Calculated properties

Crystal & Symmetry & System & Method & Remark & Result \\
\hline
F3MoNa3O3 & #146 & neutral sodium-site vacancy (site 2 of 3), 30-atom cell, from the pure elements & DFT-r2SCAN & - & defect formation energy 6.16 eV \\
MnFeAs & F-43m & (110) surface, 9.6 Å film & DFT-r2SCAN & doubtful & net moment 1.28 μB/atom \\
Be3SeTe3Zn & #25 & - & PET-MAD-S 1.6 (machine-learned potential) & - & energy of formation -0.57 eV/atom \\
Br4Cs2I2Tc (100) & #139 & 3.9 Å film & rev-vdW-DF2 & doubtful: the average over energy may be far from the value at the Fermi level itself, and can even change the other way & density of states within about 0.2 eV of the Fermi level 1.819 states/eV per atom \\
lithium oxide (Li2O) & #136 & sulfur substituting for oxygen, 1 in 8 & WC & doubtful: it includes the strain energy of another functional's geometry & substitution energy 2.46 eV \\
MoO4Ta & #109 & - & DFT-r2SCAN & - & volume 11.4 Å³/atom \\
Co2FeNi4Pt & #47 & manganese substituting for iron, 1 in 4 & DFT-r2SCAN & doubtful: it includes the strain energy of another functional's geometry & substitution energy -0.08 eV \\
AlRhRuTi (110) & #216 & 4.3 Å film & optB88-vdW & - & work function 4.89 eV \\
MnPRh (001) & #62 & 10.5 Å film & DFT-HSE06 & - & work function 4.35 eV \\
Ga2SSe & - & neutral antisite sulfur on the gallium sublattice (next to 1 Ga, 2 S and 1 Se) in a sheet, 32-atom cell & vdW-DF2 & - & calculated widest gap near the Fermi level 1.363 eV; calculated gap between filled and empty levels 0.388 eV \\
MoS2Se2Ta & #10 & two-dimensional structure, 2 layers & HSE06+D3(BJ) & - & work function 5.69 eV \\
Ag5Nb2Pd3Pt2 & #8 & - & SCAN+rVV10 & doubtful: it includes the strain energy of another functional's geometry & energy of formation -0.19 eV/atom \\
Rh5SiZn4 & #123 & - & EV93 & - & calculated band gap 0.00 eV \\
PbTe3 (100) & #129 & 6.7 Å film & DFT-r2SCAN & - & mean distance to the nearest neighbour 3.039 Å; distance between the film's outermost nuclei 4.524 Å; shortest distance between two atoms 3.001 Å \\
Ta5W4Zn & P4/mmm & - & SevenNet-l3i5 (machine-learned potential) & - & lowest optical phonon at the zone centre (negative if imaginary) 44.88 cm⁻¹ \\
tetradymite-type Sb2SeTe2 & R-3m & Y substituting for Sb, 1 in 14 & r2SCAN+rVV10 & doubtful: it includes the strain energy of another functional's geometry & substitution energy -4.16 eV \\